We ran ωB97X on MgTe2 in Pnnm and found that its theoretical width of the largest electronic gap close to EF is 5.859 eV and its theoretical ε(lowest unoccupied) − ε(highest occupied) is 5.859 eV.
We ran hybrid DFT (HSE06) on CoFe10Ni in P-1 and found that its electronic DOS in a window of about ±0.4 eV centered on the Fermi energy is 0.372 states/eV per atom, its spin polarisation of the electronic states near the Fermi level is -41.78 %, its max. atomic spin moment ms is 3.121 Bohr magnetons and its E_mix (ref. Fe5Co and Fe5Ni, both C2/m) is -3.981 meV/atom.
When YNi2CuGa4 in R-3m is calculated with SevenNet-l3i5 (machine-learned potential), the Hill shear modulus is 21.69 GPa, the VRH Young's modulus is 61.02 GPa, the elastic stiffness coefficient c11 is 166.5 GPa, the elastic stiffness coefficient c12 is 95.36 GPa, the elastic stiffness coefficient c13 is 80.01 GPa and the elastic stiffness coefficient c33 is 143.1 GPa.
We ran hybrid DFT (HSE06) on a Cl_O center (site 2 of 4) in LaO4P in P2_1/c (site fraction 1/16) (remark: doubtful: two programs disagree under PBEsol) and found that its unit-cell edge length b is 8.217 Å and its average distance from the dopant atom to the nearest neighboring atom is 2.797 Å.
When a neutral Rh_Ge center (site 4 of 4) in Ge4IrRh3 in Pm (relative to the pure elements, supercell of 32 atoms) is calculated with DFT-PBEsol, the formation energy E_f is 3.06 eV.
We ran HISS on a neutral V_Ag center (site 1 of 3) in Ag2AuMg3 in P-3m1 (simulation box of 36 atoms) (remark: doubtful) and found that its electronic DOS in a window of about ±0.4 eV centered on the Fermi energy is 0.236 states/eV per atom.
We ran DFT (r2SCAN) on a (001) slab of AlCo in P2_13 (film 9.1 angstroms in thickness) and found that its electronic DOS in a window of about ±0.2 eV centered on the Fermi energy is 0.640 states/eV per atom, its spin polarisation of the electronic states near the Fermi level is -27.88 % and its max. atomic spin moment ms is 1.437 Bohr magnetons.
When a Si_S center in 2H-S2Ta (site fraction 1/16) is calculated with hybrid DFT (HSE06) (remark: doubtful: it includes the strain energy of another functional's geometry), the substitution energy is 3.46 eV.
When AuMgNNi2 in P4/mmm is calculated with DFT-PBEsol, the electronic DOS in a window of about ±0.4 eV centered on the Fermi energy is 0.664 states/eV per atom.
We ran DFT-PBEsol on Fe substituting for Cu in PtCu3 in Pm-3m (1 in 24) and found that its electronic DOS in a window of about ±0.4 eV centered on the Fermi energy is 0.467 states/eV per atom, its spin polarisation of the electronic states near the Fermi level is -13.13 %, its net spin magnetic moment per cell is 4.056 Bohr magnetons and its max. atomic spin moment ms is 3.133 Bohr magnetons.
When a (010) slab of Ag2HgS3SiTe in Cm (film 11.9 angstroms in thickness) is calculated with vdW-DF3-opt1, the CBM depth below vacuum is 4.93 eV.
We ran SevenNet-0 (machine-learned potential) on a (10-10) slab of Nb2Ru3Ti in P-3m1 (film 3.8 angstroms in thickness) and found that its surface energy γ is 1.92 J m-2.